Computed values

HSE06 with spin–orbit coupling run on NaNbS2 [P6_3/mmc, #194], electrons finished: maximum PF/τ at 300 K = 22 ×10¹⁰ W/(m K² s), maximum PF/τ at 600 K = 59 ×10¹⁰ W/(m K² s), maximum PF/τ at 900 K = 93 ×10¹⁰ W/(m K² s)
r²SCAN with spin–orbit coupling run on Al2SeS2 [I41md], holes finished: maximum PF/τ at 300 K = 13 ×10¹⁰ W/(m K² s), maximum PF/τ at 600 K = 16 ×10¹⁰ W/(m K² s), maximum PF/τ at 900 K = 17 ×10¹⁰ W/(m K² s)
r²SCAN with spin–orbit coupling run on MgPdF6 [P-31c, #163], holes (remark: The holes are so heavy that they may hop rather than move in bands, which the calculation assumes) finished: maximum PF/τ at 300 K = 18 ×10¹⁰ W/(m K² s), maximum PF/τ at 600 K = 19 ×10¹⁰ W/(m K² s), maximum PF/τ at 900 K = 17 ×10¹⁰ W/(m K² s)
HSE06 with spin–orbit coupling run on SrZn(CO3)2 [R-3, #148], electrons finished: maximum PF/τ at 300 K = 4.4 ×10¹⁰ W/(m K² s), maximum PF/τ at 600 K = 12 ×10¹⁰ W/(m K² s), maximum PF/τ at 900 K = 22 ×10¹⁰ W/(m K² s)